DFT results

1. HfO2:Sc (Pca2₁, 12.5% cation-site substitution, 3.12% of O sites vacant for charge balance), fully relaxed, one Hf28Sc4O62 special quasirandom structure (SQS), single-domain, x_1 along the long axis and x_3 along P, with P referenced to fluorite: LDA (remark: not checked against measurements) piezoelectric tensor component d33 -1.9 pm/V, piezoelectric tensor component d31 0.1 pm/V, piezoelectric tensor component d32 -1.7 pm/V, piezoelectric tensor component d15 0.1 pm/V, piezoelectric tensor component d24 8.4 pm/V, clamped-film piezoelectric coefficient d33,f along c -2.51 pm/V
2. HfO2:Nd (Pca2₁, 12.5% cation-site substitution, 3.12% of O sites vacant for charge balance), fully relaxed, one Hf28Nd4O62 special quasirandom structure (SQS), single-domain, x_1 along the long axis and x_3 along P, with P referenced to fluorite: PBEsol (remark: not checked against measurements; the polar phase is strongly distorted) piezoelectric tensor component d33 -0.4 pm/V, piezoelectric tensor component d31 0.6 pm/V, piezoelectric tensor component d32 -1.3 pm/V, piezoelectric tensor component d15 4.4 pm/V, piezoelectric tensor component d24 10.0 pm/V, clamped-film piezoelectric coefficient d33,f along c -0.72 pm/V
3. B and Gd co-doped wurtzite AlN (4.17% and 4.17% of cation sites, respectively), unstressed single-domain crystal, disorder represented by a single Al44B2Gd2N48 quasirandom cell: PBEsol (remark: the same calculation in r2SCAN+rVV10 missed its lab check) piezoelectric tensor component d33 6.5 pm/V, piezoelectric tensor component d31 -2.7 pm/V, piezoelectric tensor component d15 -3.5 pm/V, clamped-film piezoelectric coefficient d33,f along c 4.66 pm/V
4. Al-doped ferroelectric orthorhombic HfO2 (Pca2_1, 12.5% of cation sites) with charge-compensating vacancies on 3.12% of the O sites and the dopants successively filling adjacent cation planes perpendicular to the a axis, cell and ions relaxed to zero stress, Hf28Al4O62 cell, single-domain state, 1 along the long axis, 3 along P measured from the fluorite phase: PBEsol (remark: not checked against measurements; uncertain, as one strain is very soft) piezoelectric tensor component d33 -4.9 pm/V, piezoelectric tensor component d31 -6.7 pm/V, piezoelectric tensor component d32 -1.2 pm/V, piezoelectric tensor component d15 -6.5 pm/V, piezoelectric tensor component d24 8.3 pm/V
5. wurtzite Ga0.75Sc0.25N with La on 8.33% of the cation sites, stress-free, one quasi-random Ga32Sc12La4N48 cell, single domain: r2SCAN (remark: the same calculation in r2SCAN+rVV10 missed its lab check) piezoelectric tensor component d33 12.6 pm/V, piezoelectric tensor component d31 -4.9 pm/V, piezoelectric tensor component d15 -5.4 pm/V, clamped-film piezoelectric coefficient d33,f along c 7.84 pm/V
6. Si-doped wurtzite GaN with Si on 18.8% of cation sites and charge-compensating vacancies on 6.25% of cation sites, unstressed single-domain crystal, disorder represented by a single Ga36Si9N48 quasirandom cell: LDA (remark: the same calculation in r2SCAN+rVV10 missed its lab check) piezoelectric tensor component d33 3.1 pm/V, piezoelectric tensor component d31 -1.6 pm/V, piezoelectric tensor component d15 -3.4 pm/V, clamped-film piezoelectric coefficient d33,f along c 2.30 pm/V
7. Hf0.5Zr0.5O2:Y (Pca2₁, 6.25% cation-site substitution, 1.56% of O sites vacant for charge balance), fully relaxed, one Hf15Zr15Y2O63 special quasirandom structure (SQS), single-domain, x_1 along the long axis and x_3 along P, with P referenced to fluorite: r2SCAN (remark: not checked against measurements) piezoelectric tensor component d33 -1.7 pm/V, piezoelectric tensor component d31 -2.8 pm/V, piezoelectric tensor component d32 -2.5 pm/V, piezoelectric tensor component d15 -3.1 pm/V, piezoelectric tensor component d24 7.6 pm/V, clamped-film piezoelectric coefficient d33,f along c -3.29 pm/V
8. wurtzite GaN with Sb on 16.7% of the cation sites, stress-free, one quasi-random Ga40Sb8N48 cell, single domain: LDA (remark: the same calculation in r2SCAN+rVV10 missed its lab check; the gap is narrow, which makes responses unsure) piezoelectric tensor component d33 0.8 pm/V, piezoelectric tensor component d31 -0.5 pm/V, piezoelectric tensor component d15 -3.8 pm/V, clamped-film piezoelectric coefficient d33,f along c 0.52 pm/V